Simulation summary

Formula, Case, Theory, Remark, Isotropic ⁶⁹Ga hyperfine interaction A_iso [MHz], Smallest-magnitude principal value of the ⁶⁹Ga hyperfine tensor [MHz], ⁶⁹Ga hyperfine principal value (intermediate in magnitude) [MHz], ⁶⁹Ga HFC tensor principal value of greatest magnitude [MHz]
amorphous InGaZnO4, "Ga atom (neighbours O at 1.80, 1.87, 1.87 and 1.90 Å; nearest metal In at 3.03 Å; 4.41 Å from the defect) at an O vacancy (charge +1; the missing O was bonded to 2 Ga and 1 Zn; nearest metals Ga at 1.1 Å, Zn at 2.1 Å, Ga at 2.8 Å, Ga at 3.0 Å and Ga at 3.2 Å)", r²SCAN, not checked against measurements; a learned potential made the glass; this method's Ga and In couplings were 30 to 70% too small in two measured radicals; the isotropic part lacks core polarization; this form is never the stable one in HSE06, 58.4, 55.8, 56.0, 63.5
amorphous Ga2O3, "Ga atom (neighbours O at 1.87, 1.90 and 1.90 Å; H at 1.72 Å; nearest metal Ga at 2.89 Å; 1.57 Å from the defect) at an O vacancy holding one H (charge 0; as H on metal; the missing O was bonded to 3 Ga; nearest metals Ga at 1.6 Å, Ga at 2.0 Å, Ga at 2.1 Å, Ga at 3.3 Å and Ga at 3.4 Å)", HSE06 on r2SCAN geometries, not checked against measurements; a learned potential made the glass; this method's Ga and In couplings were 30 to 70% too small in two measured radicals; the isotropic part lacks core polarization; this form is never the stable one in HSE06, 587, 556, 558, 645